Simulation summary

Compound; Symmetry; System; Functional; Bulk modulus K [GPa]
Ru3Ni5; Cmmm, No. 65; -; SevenNet-l3i5 (machine-learned potential); 252
Ag3VSSe3; R3m, No. 160; -; DFT-PBEsol; 27
TiTa4Mn5; P4/mmm, No. 123; -; PET-OMat-S (machine-learned potential); 214
YCo2Mg3; P6/mmm; -; MACE-MPA-0 (machine-learned potential); 58
FeCo4Ga3; Pmmm, No. 47; -; MACE-MPA-0 (machine-learned potential); 182
A15 niobium-germanium; -; -; DFT-PBEsol; 188
PdZnO2; R-3m; -; PET-OMat-S (machine-learned potential); 133
CoWAs2; P63/mmc, No. 194; -; HSE12s; 188
Ba2NiCu3Si2; P3m1, No. 156; -; MACE-MPA-0 (machine-learned potential); 53
Hf5IrGa2; I4/mmm; -; DFT-PBEsol; 138
MgNi2Al; P4/mmm, No. 123; -; MACE-MPA-0 (machine-learned potential); 112
CsRbAgBi; P21/m, No. 11; -; DFT-PBEsol; 15
Y2Cr3Al; R-3m, No. 166; -; PET-OMat-S (machine-learned potential); 63
Nb8Al; I4/mmm, No. 139; -; DFT-PBEsol; 176
UPdCu4; F-43m, No. 216; -; DFT-r2SCAN; 164
Cu7Au2; P-31m, No. 162; -; SevenNet-l3i5 (machine-learned potential); 159
LuTeSe2O; P4/nmm; -; MACE-MPA-0 (machine-learned potential); 43
Ti3CrC4; Cmmm, No. 65; -; MACE-MPA-0 (machine-learned potential); 272
Ca2PbI6; P-31m; -; r2SCAN+D3(BJ); 13
MnFe2PdPt2; P4mm, No. 99; constrained to the MnFe2PdNi2 lattice; DFT-PBEsol; 342
SrNi2P2; I4/mmm; -; DFT-HSE06; 67
NdGa2Sb; P4/mmm, No. 123; -; SevenNet-l3i5 (machine-learned potential); 54
ReMo3O12; Im-3m, No. 229; -; PET-OMat-S (machine-learned potential); 202
Sc6ZrTi; Pmm2, No. 25; -; MACE-MPA-0 (machine-learned potential); 57
WRu3CoSi5; P4mm; -; DFT-PBEsol; 258
URuSn5; P4/mmm; -; DFT-PBEsol; 95
CaSn2S3; P-3m1, No. 164; -; DFT-PBEsol; 61
TaWCo9Cu; R3m; -; DFT-r2SCAN; 234
Fe2ZnGa; I4/mmm, No. 139; -; PET-OMat-S (machine-learned potential); 115
Au2Cu2O3; I41/amd, No. 141; -; MACE-MPA-0 (machine-learned potential); 94
ScAgSi2; P4/nmm; -; DFT-HSE06; 98
Hf5FeAg4; P4/mmm, No. 123; -; MACE-MPA-0 (machine-learned potential); 113